First-principles data

La2Au6Ga3 in #167 | DFT (r2SCAN) | real part ε1 of the complex permittivity for 633 nm light -3.5 | imaginary part of the relative permittivity at 633 nm 20
Sr3Zn2Ga4 in P-6m2 | DFT (r2SCAN) | real part ε1 of the complex permittivity for 633 nm light 0.14 | imaginary part of the relative permittivity at 633 nm 18
La3YAl8 in #160 | DFT (r2SCAN) | real part ε1 of the complex permittivity for 633 nm light -2.2 | imaginary part of the relative permittivity at 633 nm 25
Sr2AgIn4Al3 in #115 | DFT (r2SCAN) | real part ε1 of the complex permittivity for 633 nm light 3.4 | imaginary part of the relative permittivity at 633 nm 26
V2WMo in #123 | DFT (r2SCAN) | real part ε1 of the complex permittivity for 633 nm light -0.29 | imaginary part of the relative permittivity at 633 nm 27
Sn5As4Se in #12 | DFT (r2SCAN) | real part ε1 of the complex permittivity for 633 nm light -1.7 | imaginary part of the relative permittivity at 633 nm 46
CaGaGe in #62 | DFT (r2SCAN) | real part ε1 of the complex permittivity for 633 nm light 4.5 | imaginary part of the relative permittivity at 633 nm 20
Ba2PtIn6 in #164 | DFT (r2SCAN) | real part ε1 of the complex permittivity for 633 nm light -8.4 | imaginary part of the relative permittivity at 633 nm 19